Simulation summary

SrAl4O7 [C2/c], uniaxial [010] strain of +2%, laterally clamped; rigid-ion Morse (force field); energy relative to the unstrained structure 2.754 meV per atom; longitudinal stress in uniaxial tension (+) or compression (−) 3.505 GPa
Ba3Hf2O7 [I4/mmm], -0.75% biaxial strain in the (100) plane; r2SCAN meta-GGA; energy relative to the unstrained structure 1.641 meV per atom; average in-plane stress (tensile positive) -2.264 GPa
chalcopyrite CuTlTe2, ε_biax = -1.5% in the (001) plane, all other strains zero; HSE06 hybrid DFT; energy relative to the unstrained structure 4.322 meV per atom; average in-plane stress (tensile positive) -1.524 GPa
ScInAl2N4 [R-3m], -2.4% (0001) biaxial strain; r2SCAN meta-GGA; energy relative to the unstrained structure 22.20 meV per atom; average in-plane stress (tensile positive) -14.93 GPa
CdLa3O [Pm-3m], [110] axis strained uniaxially by +1%; HSE12s; energy relative to the unstrained structure 0.805 meV per atom; longitudinal stress in uniaxial tension (+) or compression (−) 0.962 GPa
GaAl2PAs2 [P3m1], ε_biax = +2.4% in the (0001) plane, all other strains zero; PBEsol+D3; energy relative to the unstrained structure 14.50 meV per atom; average in-plane stress (tensile positive) 4.238 GPa
ordered Sn0.75Ge0.25O2 [P-4m2], ε_biax = +2% in the (110) plane, all other strains zero; r2SCAN meta-GGA; energy relative to the unstrained structure 11.31 meV per atom; average in-plane stress (tensile positive) 6.788 GPa
ordered Cd0.75Zn0.25O [P-43m], -0.5% (110) biaxial strain; r2SCAN meta-GGA; energy relative to the unstrained structure 0.291 meV per atom; average in-plane stress (tensile positive) -0.616 GPa